Simulation summary

When Ag2TlFeS4 (space group I-4) is calculated with PBEsol+DMFT, the theoretical VBM–CBM gap is 0.0 eV.
We ran r2SCAN meta-GGA on V2PdSi2 (space group P4/mbm) and found that its theoretical VBM–CBM gap is 0.0 eV.
We ran GW (G₀W₀@r²SCAN) on CsGeSbCl6 (space group P312) (in the CsGeSbBr6 lattice) and found that its theoretical VBM–CBM gap is 4.8 eV.
We ran HSE06 hybrid DFT on Cd5S3Te2 (space group Imm2) (-0.75% isotropic strain within the (010) plane) and found that its theoretical VBM–CBM gap is 1.1 eV. Experiment gives CdS0.6Te0.4 (alloy) an optical gap of 1.54 eV (film, direct allowed transition, Tauc plot).
We ran HSE03 on Sc2Pd2Pb (space group P4/mbm) and found that its theoretical VBM–CBM gap is 0.0 eV.
When TiCoCuIr (space group F-43m) is calculated with r²SCAN+SOC (remark: doubtful), the theoretical VBM–CBM gap is 0.0 eV.
When CoAuAgSn2 (space group P3m1) (non-spin-polarized) is calculated with DFT (PBEsol), the theoretical VBM–CBM gap is 0.0 eV.
When BaPd2Sb2 (space group I4/mmm) (+1.2% uniaxial strain along [100]) is calculated with HSE06 hybrid DFT, the theoretical VBM–CBM gap is 0.0 eV.
We ran HSE06 hybrid DFT on KVHFBr2 (space group Pmmm) (in the KVHFCl2 lattice) and found that its theoretical VBM–CBM gap is 0.0 eV.
We ran HSE06 hybrid DFT on Cs2Li4WO6 (space group P-3m1) and found that its theoretical VBM–CBM gap is 4.6 eV.
When Sc5CuSe6S2 (space group R3m) (+1% biaxial strain in (0001), no Poisson relaxation) is calculated with N12-SX, the theoretical VBM–CBM gap is 1.9 eV.
We ran DFT (PBEsol) on In6WO12 (space group R-3) and found that its theoretical VBM–CBM gap is 2.0 eV.
We ran PBEsol+SOC on TiCrIrZn (space group F-43m) and found that its theoretical VBM–CBM gap is 0.0 eV.
We ran r²SCAN+D4 on C11H20N2O3 (space group P1) (remark: doubtful: the cell isn't fully relaxed) and found that its theoretical VBM–CBM gap is 5.2 eV.
When InAlPSb (space group Pmmm) (on the lattice of InGaPSb) is calculated with DFT (PBEsol), the theoretical VBM–CBM gap is 0.0 eV.
We ran WC on Ruddlesden-Popper Ba2ZrO4 and found that its theoretical VBM–CBM gap is 3.0 eV.
We ran PBEsol0 on zinc-blende SiGe (space group F-43m) (-3.6% uniaxial strain along [001], other dimensions held) and found that its theoretical VBM–CBM gap is 1.2 eV. In the lab, Si0.5Ge0.5 (alloy, amorphous) shows an optical gap of 1.43 eV (film, hydrogenated a-Si,Ge:H, about 50 at.% Ge, magnetron sputtered, Tauc plot).
We ran r²SCANh on BeAg2SnTe3S (space group P1) and found that its theoretical VBM–CBM gap is 1.3 eV.
When LiAcFeH6 (space group P3m1) (under uniaxial strain of -1.5% in the [0001] direction) is calculated with DFT (PBEsol), the theoretical VBM–CBM gap is 0.5 eV.
When wurtzite aluminum nitride (space group P6_3mc) (applied [1-100]–[11-20] shear of +3%) is calculated with r2SCAN meta-GGA, the theoretical VBM–CBM gap is 4.9 eV. Experimentally, unstrained AlN (2H, P63mc) has a band gap of 6.2 eV (direct).
We ran r2SCAN meta-GGA on ε-triiron nitride (↑↓↑↓ spin order) and found that its theoretical VBM–CBM gap is 0.0 eV.
When Ga2AlN2P (space group P6_3mc) is calculated with rSCAN, the theoretical VBM–CBM gap is 0.0 eV.
We ran GLLB-SC on FeSi2 (space group Cmce) (+3% biaxial strain in the (100) plane) and found that its theoretical VBM–CBM gap is 1.1 eV. Measurements on unstrained FeSi2 (β, Cmce) find a band gap of 0.86 eV (quasidirect).
We ran LC-ωPBE on YLuTa2N4O2 (space group Fmm2) and found that its theoretical VBM–CBM gap is 6.6 eV.
When Ti3Si5C8 (space group P3m1) (+2% isotropic strain within the (11-20) plane) is calculated with HSE06 hybrid DFT, the theoretical VBM–CBM gap is 1.4 eV.
When Y5NiSe4 (space group I4/m) (+0.8% isotropic strain within the (001) plane) is calculated with HSE06 hybrid DFT, the theoretical VBM–CBM gap is 0.0 eV.
When LaPdCuZn (space group R3m) (-1.5% isotropic strain within the (0001) plane) is calculated with HSE06 hybrid DFT, the theoretical VBM–CBM gap is 0.0 eV.
We ran HSE06 hybrid DFT on LaRuMnSi2 (space group F222) and found that its theoretical VBM–CBM gap is 0.0 eV.
We ran r²SCANh on MgPb4S5 (space group R-3m) and found that its theoretical VBM–CBM gap is 0.9 eV.
We ran HSE06 hybrid DFT on Ga4SbAs3 (space group Cmc21) and found that its theoretical VBM–CBM gap is 0.9 eV. Measurements on GaAs0.75Sb0.25 (alloy, F-43m) find a band gap of 1.08 eV (film, 300 K, photoemission).
We ran WC on Cu2Cr3SbSe8 (space group R-3m) (120-degree spin ordering) and found that its theoretical VBM–CBM gap is 0.0 eV.
When Cu2Sn2Te3 (space group P21/c) (at 4 GPa) is calculated with HSE12, the theoretical VBM–CBM gap is 0.0 eV.